B2 ScAl (#221) | DFT-r2SCAN | shear modulus of elasticity 47 GPa | Young modulus 118 GPa